Within r2SCAN, an O atom (bonded to 1 Ga and 2 Zn; 3.78 Å from the defect) at interstitial H (charge -1; as H on metal; nearest metals Zn at 1.7 Å, Zn at 1.9 Å, Zn at 2.1 Å, Ga at 2.7 Å and Zn at 2.7 Å) in low-density a-InGaZnO4 (ρ = 5.53 g/cm³) (remark: such values missed their lab check; a learned potential made the glass; usually not the lowest form at this charge; the sign means little, as η is near 1) is found to have an electric quadrupole coupling constant C_Q of the O-17 nucleus of -4.20 MHz and an asymmetry parameter η of the electric field gradient tensor of 0.95.
An O atom (bonded to 2 In and 1 Ga; to 1 In, 1 Ga and 1 Zn without the defect; 2.17 Å from the defect) at an O vacancy holding one H (charge -1; as H on metal; the missing O was bonded to 3 In and 1 Ga; nearest metals In at 1.8 Å, In at 2.4 Å, Ga at 2.6 Å, In at 3.5 Å and In at 3.6 Å) in amorphous indium gallium zinc oxide with an atomic ratio of In:Ga:Zn = 2:1:1 was studied in LAK on r2SCAN geometries (remark: such values missed their lab check; a learned potential made the glass; it may ionize in a larger cell; metals trap two of the electrons, and in HSE06 such forms are almost never as stable as charge +1; includes a lasting rearrangement of the glass), where its electric quadrupole coupling constant C_Q of the O-17 nucleus equals 4.90 MHz.
An O atom (bonded to 3 In and 1 Ga; 3.06 Å from the defect) at an O vacancy holding two H (charge +2; as one H on metal and a hydroxyl; the missing O was bonded to 1 In and 2 Ga; nearest metals Ga at 1.6 Å, In at 2.1 Å, Ga at 2.7 Å, Ga at 3.0 Å and In at 3.2 Å) in non-crystalline In-Ga oxide of metal composition In:Ga = 1:1 was studied in HSE06 on r2SCAN geometries (remark: such values missed their lab check; a learned potential made the glass), where its electric quadrupole coupling constant C_Q of the O-17 nucleus equals -4.18 MHz.
Within r2SCAN with semicore states, an O atom (bonded to 4 Ga at 1.89 to 2.10 Å) in non-crystalline In-Ga oxide of metal composition In:Ga = 1:5 (defect-free, quenched sample 1) (remark: such values missed their lab check; a learned potential made the glass) is found to have an electric quadrupole coupling constant C_Q of the O-17 nucleus of -3.25 MHz.
An O atom (bonded to 3 In and 1 Zn; 3.50 Å from the defect) at interstitial H (charge -1; as H on metal; nearest metals In at 1.8 Å, Zn at 2.3 Å, In at 2.8 Å, Zn at 3.0 Å and Zn at 3.1 Å) in amorphous indium gallium zinc oxide with an atomic ratio of In:Ga:Zn = 4:2:3 was studied in r2SCAN (remark: such values missed their lab check; a learned potential made the glass; usually not the lowest form at this charge; the sign means little, as η is near 1), where its electric quadrupole coupling constant C_Q of the O-17 nucleus equals -2.90 MHz and its asymmetry parameter η of the electric field gradient tensor equals 0.92.
Within r2SCAN, an O atom (bonded to 2 In and 2 Zn; 3.17 Å from the defect) at an O vacancy (charge 0; the missing O was bonded to 1 In, 2 Ga and 1 Zn; nearest metals Ga at 1.6 Å, In at 1.6 Å, Zn at 1.9 Å, Ga at 3.2 Å and Ga at 3.2 Å) in amorphous indium gallium zinc oxide with an atomic ratio of In:Ga:Zn = 1:2:1 (remark: such values missed their lab check; a learned potential made the glass; includes a lasting rearrangement of the glass) is found to have an electric quadrupole coupling constant C_Q of the O-17 nucleus of -2.60 MHz and an asymmetry parameter η of the electric field gradient tensor of 0.77.
An O atom (bonded to 1 In and 2 Ga; 3.78 Å from the defect) at an O vacancy holding two H (charge +2; as one H on metal and a hydroxyl; the missing O was bonded to 2 In and 1 Ga; nearest metals Ga at 1.9 Å, In at 2.1 Å, In at 2.2 Å, Ga at 3.2 Å and Ga at 3.2 Å) in amorphous indium gallium zinc oxide with an atomic ratio of In:Ga:Zn = 1:3:2 was studied in r2SCAN (remark: such values missed their lab check; a learned potential made the glass), where its electric quadrupole coupling constant C_Q of the O-17 nucleus equals 5.10 MHz and its asymmetry parameter η of the electric field gradient tensor equals 0.29.
An O atom (bonded to 3 In and 1 Zn; 2.86 Å from the defect) at an O vacancy holding one H (charge -1; as H on metal; the missing O was bonded to 1 In and 3 Zn; nearest metals Zn at 1.6 Å, Zn at 1.8 Å, In at 2.0 Å, Zn at 2.2 Å and Zn at 3.1 Å) in amorphous indium gallium zinc oxide with an atomic ratio of In:Ga:Zn = 5:1:6 was studied in r2SCAN (remark: such values missed their lab check; a learned potential made the glass; it may ionize in a larger cell; metals trap two of the electrons, and in HSE06 such forms are almost never as stable as charge +1; the sign means little, as η is near 1), where its electric quadrupole coupling constant C_Q of the O-17 nucleus equals 1.26 MHz and its asymmetry parameter η of the electric field gradient tensor equals 0.92.
An O atom (bonded to 1 Ga and 3 Zn; 3.09 Å from the defect) at an O vacancy holding one H (charge -1; as H on metal; the missing O was bonded to 2 In and 2 Zn; nearest metals Zn at 2.0 Å, In at 2.1 Å, In at 2.3 Å, Zn at 2.4 Å and Ga at 2.7 Å) in amorphous indium gallium zinc oxide with an atomic ratio of In:Ga:Zn = 2:1:2 was studied in r2SCAN (remark: such values missed their lab check; a learned potential made the glass; it may ionize in a larger cell; metals trap two of the electrons, and in HSE06 such forms are almost never as stable as charge +1), where its electric quadrupole coupling constant C_Q of the O-17 nucleus equals -1.65 MHz and its asymmetry parameter η of the electric field gradient tensor equals 0.54.
An O atom (bonded to 1 In, 1 Ga and 2 Zn; 3.82 Å from the defect) at interstitial H (charge -1; as H on metal; nearest metals In at 1.8 Å, Zn at 1.9 Å, In at 2.7 Å, Zn at 2.8 Å and Zn at 3.6 Å) in amorphous indium gallium zinc oxide with an atomic ratio of In:Ga:Zn = 5:1:3 was studied in r2SCAN (remark: such values missed their lab check; a learned potential made the glass; usually not the lowest form at this charge; the sign means little, as η is near 1), where its electric quadrupole coupling constant C_Q of the O-17 nucleus equals 2.40 MHz and its asymmetry parameter η of the electric field gradient tensor equals 0.90.
An O atom (bonded to 1 In and 3 Zn at 1.94 to 2.14 Å) in amorphous indium gallium zinc oxide with an atomic ratio of In:Ga:Zn = 1:1:4 (defect-free, quenched sample 4) was studied in LAK on r2SCAN geometries (remark: such values missed their lab check; a learned potential made the glass), where its electric quadrupole coupling constant C_Q of the O-17 nucleus equals 2.88 MHz.
An O atom (bonded to 1 In and 2 Zn at 1.97 to 2.05 Å) in non-crystalline In-Zn oxide of metal composition In:Zn = 1:2 (defect-free, quenched sample 2) was studied in HSE06 on r2SCAN geometries (remark: such values missed their lab check; a learned potential made the glass; the sign means little, as η is near 1), where its electric quadrupole coupling constant C_Q of the O-17 nucleus equals -3.61 MHz.
An O atom (bonded to 2 In and 1 Ga at 1.88 to 2.14 Å) in non-crystalline In-Ga oxide of metal composition In:Ga = 2:1 (defect-free, quenched sample 1) was studied in LAK on r2SCAN geometries (remark: such values missed their lab check; a learned potential made the glass), where its electric quadrupole coupling constant C_Q of the O-17 nucleus equals 5.11 MHz.
Within r2SCAN, an O atom (bonded to 2 In and 2 Zn; to 1 In and 2 Zn without the defect; 3.10 Å from the defect) at an O vacancy holding one H (charge +1; as H on metal; the missing O was bonded to 1 In, 1 Ga and 2 Zn; nearest metals Zn at 1.9 Å, Ga at 1.9 Å, In at 2.2 Å, Zn at 2.4 Å and In at 3.4 Å) in amorphous indium gallium zinc oxide with an atomic ratio of In:Ga:Zn = 1:1:2 (remark: such values missed their lab check; a learned potential made the glass) is found to have an electric quadrupole coupling constant C_Q of the O-17 nucleus of -2.30 MHz and an asymmetry parameter η of the electric field gradient tensor of 0.53.
Within r2SCAN, an O atom (bonded to 2 In and 2 Zn; 3.91 Å from the defect) at interstitial H (charge +1; as a hydroxyl; nearest metals Zn at 2.4 Å, Zn at 2.5 Å, Zn at 2.6 Å, In at 2.7 Å and Zn at 2.8 Å) in non-crystalline In-Zn oxide of metal composition In:Zn = 1:3 (remark: such values missed their lab check; a learned potential made the glass; includes a lasting rearrangement of the glass) is found to have an electric quadrupole coupling constant C_Q of the O-17 nucleus of -1.95 MHz and an asymmetry parameter η of the electric field gradient tensor of 0.80.
Within r2SCAN, an O atom (neighbours Ga at 1.84 Å (which has 4 O), Zn at 1.87 Å (4 O), Zn at 1.99 Å (4 O); 2.63 Å from the defect) at an O vacancy (charge +2; the missing O was bonded to 1 Ga and 2 Zn; nearest metals Zn at 2.1 Å, Ga at 2.5 Å, Zn at 2.5 Å, Ga at 2.6 Å and Ga at 3.7 Å) in non-crystalline Ga-Zn oxide of metal composition Ga:Zn = 1:2 (remark: such values missed their lab check; a learned potential made the glass) is found to have an electric quadrupole coupling constant C_Q of the O-17 nucleus of 5.36 MHz and an asymmetry parameter η of the electric field gradient tensor of 0.42.
An O atom (bonded to 2 In and 1 Zn at 1.97 to 2.15 Å) in amorphous indium gallium zinc oxide with an atomic ratio of In:Ga:Zn = 1:3:6 (defect-free, quenched sample 4) was studied in HSE06 on r2SCAN geometries (remark: such values missed their lab check; a learned potential made the glass), where its electric quadrupole coupling constant C_Q of the O-17 nucleus equals -2.97 MHz.
Within r2SCAN, an O atom (bonded to 1 In, 1 Ga and 1 Zn; 3.35 Å from the defect) at an O vacancy holding two H (charge 0; as two H on metals; the missing O was bonded to 1 In and 2 Ga; nearest metals Ga at 1.8 Å, In at 2.1 Å, Ga at 2.5 Å, Zn at 3.3 Å and Ga at 3.4 Å) in amorphous indium gallium zinc oxide with an atomic ratio of In:Ga:Zn = 2:3:1 (remark: such values missed their lab check; a learned potential made the glass) is found to have an electric quadrupole coupling constant C_Q of the O-17 nucleus of 5.28 MHz and an asymmetry parameter η of the electric field gradient tensor of 0.29.